DFT results

amorphous In-Ga-Zn oxide (In:Ga:Zn = 1:1:2), O atom (bonded to 2 Ga and 2 Zn; 3.46 Å from the defect) at interstitial H (charge +1; as a hydroxyl; nearest metals Ga at 2.5 Å, Zn at 2.6 Å, Ga at 2.7 Å, In at 2.7 Å and In at 2.8 Å)
functional: LAK on r2SCAN geometries
remark: such values missed their lab check; a learned potential made the glass; includes a lasting rearrangement of the glass
¹⁷O QCC (C_Q): 2.31 MHz

a-In–Ga–Zn–O with cation ratio In:Ga:Zn = 3:2:1, O atom (bonded to 3 In and 1 Zn; 2.90 Å from the defect) at an O vacancy holding one H (charge +1; as H on metal; the missing O was bonded to 2 In, 1 Ga and 1 Zn; nearest metals Ga at 1.9 Å, Zn at 2.1 Å, In at 2.3 Å, In at 2.7 Å and In at 3.2 Å)
functional: HSE06 on r2SCAN geometries
remark: such values missed their lab check; a learned potential made the glass; the sign means little, as η is near 1
¹⁷O QCC (C_Q): -2.21 MHz

amorphous InGaO_x (In/Ga = 1/5), O atom (bonded to 3 Ga; 3.23 Å from the defect) at an O vacancy holding one H (charge -1; as H on metal; the missing O was bonded to 3 Ga; nearest metals Ga at 1.4 Å, Ga at 1.9 Å, Ga at 2.0 Å, Ga at 3.2 Å and Ga at 3.5 Å)
functional: r2SCAN
remark: such values missed their lab check; a learned potential made the glass; metals trap two of the electrons, and in HSE06 such forms are almost never as stable as charge +1
¹⁷O QCC (C_Q): 4.61 MHz
EFG asymmetry parameter η: 0.69

amorphous GaZnO_x (Ga/Zn = 1/5), O atom (bonded to 5 Zn; 3.92 Å from the defect) at interstitial H (charge -1; as H on metal; nearest metals Zn at 1.8 Å, Zn at 1.8 Å, Zn at 2.6 Å, Zn at 2.8 Å and Zn at 2.8 Å)
functional: r2SCAN
remark: such values missed their lab check; a learned potential made the glass; usually not the lowest form at this charge
¹⁷O QCC (C_Q): 2.67 MHz
EFG asymmetry parameter η: 0.46

amorphous Ga-Zn oxide (Ga:Zn = 2:1), O atom (neighbours Ga at 1.83 Å (which has 4 O), Ga at 1.88 Å (5 O), Ga at 1.91 Å (4 O); 3.2 Å from the defect) at an O vacancy (charge 0; the missing O was bonded to 2 Ga and 1 Zn; nearest metals Ga at 1.5 Å, Ga at 1.6 Å, Zn at 3.3 Å, Ga at 3.3 Å and Ga at 3.5 Å)
functional: LAK on r2SCAN geometries
remark: such values missed their lab check; a learned potential made the glass
¹⁷O QCC (C_Q): 4.32 MHz
EFG asymmetry parameter η: 0.39

amorphous GaZnO_x (Ga/Zn = 5/1), O atom (bonded to 3 Ga; 3.30 Å from the defect) at an O vacancy (charge +2; the missing O was bonded to 3 Ga; nearest metals Ga at 1.8 Å, Ga at 2.0 Å, Ga at 2.4 Å, Ga at 3.2 Å and Ga at 3.2 Å)
functional: LAK on r2SCAN geometries
remark: such values missed their lab check; a learned potential made the glass
¹⁷O QCC (C_Q): 5.30 MHz

amorphous GaZnO_x (Ga/Zn = 1/1), O atom (bonded to 2 Ga and 1 Zn; to 2 Ga and 2 Zn without the defect; 2.29 Å from the defect) at an O vacancy (charge +2; the missing O was bonded to 2 Ga and 2 Zn; nearest metals Ga at 2.2 Å, Zn at 2.4 Å, Zn at 2.5 Å, Ga at 2.6 Å and Ga at 3.2 Å)
functional: HSE06 on r2SCAN geometries
remark: such values missed their lab check; a learned potential made the glass
¹⁷O QCC (C_Q): 5.38 MHz

Ga₂O₃ in the amorphous state, O atom (bonded to 3 Ga at 1.82 to 2.09 Å) (the lower in coupling of 2 such), non-defective cell, melt-quench realization 6
functional: HSE06 on r2SCAN geometries
remark: such values missed their lab check; a learned potential made the glass
¹⁷O QCC (C_Q): 4.54 MHz

amorphous In-Ga-Zn oxide (In:Ga:Zn = 10:1:1), O atom (bonded to 3 In at 2.07 to 2.13 Å), defect-free, quenched sample 7
functional: r2SCAN
remark: such values missed their lab check; a learned potential made the glass
¹⁷O QCC (C_Q): 3.22 MHz
EFG asymmetry parameter η: 0.20

a-In–Ga–Zn–O with cation ratio In:Ga:Zn = 4:1:1, O atom (bonded to 3 In and 1 Zn at 2.00 to 2.17 Å), non-defective cell, melt-quench realization 6
functional: r2SCAN
remark: such values missed their lab check; a learned potential made the glass
¹⁷O QCC (C_Q): 1.93 MHz
EFG asymmetry parameter η: 0.63

In₂O₃ in the amorphous state, O atom (bonded to 4 In; 3.88 Å from the defect) at an O vacancy with one H 2.1 Å away (charge -1; as H on metal; the missing O was bonded to 3 In; the metals nearest to the vacant site are In at 1.6 Å, In at 1.8 Å, In at 2.1 Å, In at 3.6 Å and In at 3.8 Å)
functional: r2SCAN
remark: such values missed their lab check; a learned potential made the glass; it may ionize in a larger cell; metals trap two of the electrons, and in HSE06 such forms are almost never as stable as charge +1
¹⁷O QCC (C_Q): -2.41 MHz
EFG asymmetry parameter η: 0.39

amorphous InZnO_x (In/Zn = 1/1), O atom (bonded to 3 In and 1 Zn at 2.06 to 2.32 Å), non-defective cell, melt-quench realization 7
functional: r2SCAN
remark: such values missed their lab check; a learned potential made the glass
¹⁷O QCC (C_Q): 2.55 MHz
EFG asymmetry parameter η: 0.78

amorphous InGaO_x (In/Ga = 2/1), O atom (bonded to 3 In and 1 Ga at 1.97 to 2.27 Å), non-defective cell, melt-quench realization 4
functional: HSE06 on r2SCAN geometries
remark: such values missed their lab check; a learned potential made the glass
¹⁷O QCC (C_Q): 2.84 MHz

a-In–Ga–Zn–O with cation ratio In:Ga:Zn = 2:3:1, O atom (bonded to 1 In and 2 Ga at 1.83 to 2.13 Å) (the higher in coupling of 2 such), non-defective cell, melt-quench realization 7
functional: HSE06 on r2SCAN geometries
remark: such values missed their lab check; a learned potential made the glass
¹⁷O QCC (C_Q): 5.78 MHz

amorphous InGaO_x (In/Ga = 3/1), O atom (bonded to 3 In and 1 Ga; 3.60 Å from the defect) at an O vacancy holding two H (charge 0; as two H on metals; the missing O was bonded to 3 In and 1 Ga; nearest metals Ga at 2.1 Å, In at 2.2 Å, In at 2.2 Å, In at 2.3 Å and In at 3.6 Å)
functional: LAK on r2SCAN geometries
remark: such values missed their lab check; a learned potential made the glass
¹⁷O QCC (C_Q): -2.94 MHz

amorphous InZnO_x (In/Zn = 5/1), O atom (bonded to 4 In at 2.06 to 2.42 Å), non-defective cell, melt-quench realization 6
functional: r2SCAN
remark: such values missed their lab check; a learned potential made the glass
¹⁷O QCC (C_Q): 3.36 MHz
EFG asymmetry parameter η: 0.53

amorphous In-Ga-Zn oxide (In:Ga:Zn = 5:1:3), O atom (bonded to 2 Ga and 1 Zn; 3.56 Å from the defect) at an O vacancy (charge 0; the missing O was bonded to 2 In, 1 Ga and 1 Zn; nearest metals In at 1.7 Å, In at 1.9 Å, Zn at 2.6 Å, Ga at 3.2 Å and Ga at 3.3 Å)
functional: r2SCAN
remark: such values missed their lab check; a learned potential made the glass
¹⁷O QCC (C_Q): -4.47 MHz
EFG asymmetry parameter η: 0.70

a-In–Ga–Zn–O with cation ratio In:Ga:Zn = 1:4:1, O atom (bonded to 1 Ga and 3 Zn; to 1 Ga and 2 Zn without the defect; 3.11 Å from the defect) at an O vacancy (charge +2; the missing O was bonded to 1 In, 1 Ga and 1 Zn; nearest metals Ga at 2.0 Å, Zn at 2.3 Å, In at 2.8 Å, Ga at 3.1 Å and Zn at 3.1 Å)
functional: LAK on r2SCAN geometries
remark: such values missed their lab check; a learned potential made the glass; includes a lasting rearrangement of the glass
¹⁷O QCC (C_Q): -2.42 MHz

amorphous InZnO_x (In/Zn = 1/3), O atom (bonded to 1 In and 3 Zn; 3.94 Å from the defect) at an O vacancy (charge 0; the missing O was bonded to 2 In and 1 Zn; nearest metals Zn at 1.2 Å, In at 1.9 Å, In at 2.1 Å, Zn at 3.2 Å and Zn at 3.4 Å)
functional: r2SCAN
remark: such values missed their lab check; a learned potential made the glass; the sign means little, as η is near 1
¹⁷O QCC (C_Q): -2.90 MHz
EFG asymmetry parameter η: 0.94

low-density a-InGaZnO₄ model with ρ = 5.53 g·cm⁻³, O atom (bonded to 1 In and 2 Ga; to 2 In and 2 Ga without the defect; 3.72 Å from the defect) at an O vacancy with one H 2.6 Å away (charge -1; as H on metal; the missing O was bonded to 2 In and 1 Zn; the metals nearest to the vacant site are In at 1.5 Å, In at 1.9 Å, Zn at 3.3 Å, Zn at 3.4 Å and Zn at 3.5 Å)
functional: HSE06 on r2SCAN geometries
remark: such values missed their lab check; a learned potential made the glass; the structure isn't a minimum in HSE06; metals trap two of the electrons, and in HSE06 such forms are almost never as stable as charge +1
¹⁷O QCC (C_Q): 3.44 MHz

amorphous In-Ga-Zn oxide (In:Ga:Zn = 1:3:2), O atom (bonded to 2 Ga and 1 Zn; 3.60 Å from the defect) at an O vacancy (charge +2; the missing O was bonded to 2 Ga; nearest metals Ga at 1.6 Å, Ga at 2.7 Å, Zn at 2.8 Å, Ga at 3.1 Å and In at 3.5 Å)
functional: LAK on r2SCAN geometries
remark: such values missed their lab check; a learned potential made the glass; includes a lasting rearrangement of the glass
¹⁷O QCC (C_Q): 4.23 MHz

a-In–Ga–Zn–O with cation ratio In:Ga:Zn = 3:1:2, O atom (bonded to 1 In and 3 Zn; 3.14 Å from the defect) at an O vacancy holding one H (charge -1; as H on metal; the missing O was bonded to 1 In and 2 Zn; nearest metals Zn at 1.8 Å, In at 1.9 Å, Zn at 1.9 Å, In at 3.1 Å and Ga at 3.5 Å)
functional: HSE06 on r2SCAN geometries
remark: such values missed their lab check; a learned potential made the glass; it may ionize in a larger cell; metals trap two of the electrons, and in HSE06 such forms are almost never as stable as charge +1; the sign means little, as η is near 1
¹⁷O QCC (C_Q): -2.86 MHz

amorphous GaZnO_x (Ga/Zn = 1/2), O atom (bonded to 1 Ga and 3 Zn; 3.37 Å from the defect) at an O vacancy (charge 0; the missing O was bonded to 2 Ga and 1 Zn; nearest metals Zn at 1.5 Å, Ga at 1.9 Å, Ga at 2.4 Å, Zn at 3.2 Å and Zn at 3.4 Å)
functional: LAK on r2SCAN geometries
remark: such values missed their lab check; a learned potential made the glass
¹⁷O QCC (C_Q): 1.87 MHz

amorphous In-Ga-Zn oxide (In:Ga:Zn = 3:1:1), O atom (bonded to 2 In and 2 Ga at 1.85 to 2.28 Å), defect-free, quenched sample 5
functional: r2SCAN
remark: such values missed their lab check; a learned potential made the glass
¹⁷O QCC (C_Q): 2.31 MHz
EFG asymmetry parameter η: 0.67